First-principles data

[r²SCAN+rVV10] Nb substituting for Hf at the 180° domain wall on (010) in ferroelectric orthorhombic (Pca2_1) HfO2, with the tetragonal pattern reversed and the polar layers in register, which is locally Pbca, charge +1, defect at (0, 0, 0) of the non-polar parent's cell, one defect per 53 Å² of wall, wall moving with oxygen crossing the cation plane (remark: not checked against measurements; uncorrected for its images' field, which can attract the wall): domain-wall step barrier through the defect, easier direction = 0.828 eV, ΔE‡ of the domain-wall step through the defect, harder direction = 0.834 eV, highest overall energy barrier for domain-wall motion past the defect in the easier direction = 0.955 eV, highest overall energy barrier for domain-wall motion past the defect in the harder direction = 0.955 eV
[LDA on r²SCAN+rVV10 geometries] Hf substituting for Zr at the 180° domain wall on (110) in ferroelectric orthorhombic (Pca2_1) Hf0.5Zr0.5O2, with the tetragonal pattern reversed and the polar layers in register, cations ordered in planes that alternate along c, charge 0, defect at (0.5, 0, 0.5) of the non-polar parent's cell, one defect per 74 Å² of wall, wall moving with oxygen crossing the cation plane (remark: not checked against measurements; depends on the cell's width): domain-wall step barrier through the defect, easier direction = 0.224 eV, ΔE‡ of the domain-wall step through the defect, harder direction = 0.256 eV, highest overall energy barrier for domain-wall motion past the defect in the easier direction = 0.269 eV, highest overall energy barrier for domain-wall motion past the defect in the harder direction = 0.275 eV, clean-wall barrier for an equal wall area = 0.257 eV
[HSE06 on r²SCAN+rVV10 geometries] Fe in place of Ti paired with a vacancy of O at the 180° domain wall on (100) in tetragonal PbTiO3, with a and b clamped to SrTiO3, charge +1, defect at (0.5, 0.5, 0.5) and (0.5, 0.5, 0) of the non-polar parent's cell, one defect per 65 Å² of wall, wall moving held flat (remark: not checked against measurements; the defect partly reverses its neighbours; uncorrected for its images' field, which can attract the wall; may not be converged with the cell's length): domain-wall step barrier through the defect, easier direction = 0.261 eV, ΔE‡ of the domain-wall step through the defect, harder direction = 0.262 eV, highest overall energy barrier for domain-wall motion past the defect in the easier direction = 0.631 eV, highest overall energy barrier for domain-wall motion past the defect in the harder direction = 0.729 eV
[r²SCAN on r²SCAN+rVV10 geometries] substitutional Na_Pb at the 180° domain boundary on (100) in tetragonal PbTiO3, with a and b clamped to SrTiO3, charge -1, defect at (0, 0, 0) of the non-polar parent's cell, one defect per 65 Å² of wall, wall moving held flat (remark: not checked against measurements; uncorrected for its images' field, which can attract the wall): domain-wall step barrier through the defect, easier direction = 0.278 eV, ΔE‡ of the domain-wall step through the defect, harder direction = 0.374 eV, highest overall energy barrier for domain-wall motion past the defect in the easier direction = 0.438 eV, highest overall energy barrier for domain-wall motion past the defect in the harder direction = 0.439 eV
[PBEsol on r²SCAN+rVV10 geometries] a vacancy of O at the 180° domain wall on (11-20) in wurtzite ZnO, the armchair inversion boundary, charge +2, one defect per 116 Å² of wall, wall moving held flat (remark: not checked against measurements; uncorrected for its images' field, which can attract the wall): domain-wall step barrier through the defect, easier direction = 0.679 eV, ΔE‡ of the domain-wall step through the defect, harder direction = 0.679 eV, highest overall energy barrier for domain-wall motion past the defect in the easier direction = 1.130 eV, highest overall energy barrier for domain-wall motion past the defect in the harder direction = 1.130 eV
[r²SCAN+rVV10] Li_Al substitutional defect at the 180° DW on (11-20) in wz-AlN, the armchair inversion boundary, charge -2, one defect per 107 Å² of wall, wall moving held flat (remark: not checked against measurements; uncorrected for its images' field, which can attract the wall): domain-wall step barrier through the defect, easier direction = 1.683 eV, ΔE‡ of the domain-wall step through the defect, harder direction = 1.683 eV, highest overall energy barrier for domain-wall motion past the defect in the easier direction = 2.162 eV, highest overall energy barrier for domain-wall motion past the defect in the harder direction = 2.162 eV
[r²SCAN on r²SCAN+rVV10 geometries] hydrogen ion (H⁺, N–H bonded) at a wurtzite AlN 180° DW (wall plane (21-30)), an IDB* with a kink every 2½ cells, whose step moves those kinks, charge +1, one defect per 82 Å² of wall (remark: not checked against measurements; the defect partly reverses its neighbours; uncorrected for its images' field, which can attract the wall): domain-wall step barrier through the defect, easier direction = 0.777 eV, ΔE‡ of the domain-wall step through the defect, harder direction = 0.779 eV, highest overall energy barrier for domain-wall motion past the defect in the easier direction = 1.573 eV, highest overall energy barrier for domain-wall motion past the defect in the harder direction = 1.677 eV
[r²SCAN+rVV10] B in place of Al at the 180° domain wall on (10-10) in wurtzite AlN, the zigzag inversion boundary IDB*, charge 0, one defect per 93 Å² of wall, wall moving held flat (remark: not checked against measurements): domain-wall step barrier through the defect, easier direction = 2.854 eV, ΔE‡ of the domain-wall step through the defect, harder direction = 2.921 eV, highest overall energy barrier for domain-wall motion past the defect in the easier direction = 3.267 eV, highest overall energy barrier for domain-wall motion past the defect in the harder direction = 3.267 eV, clean-wall barrier for an equal wall area = 3.109 eV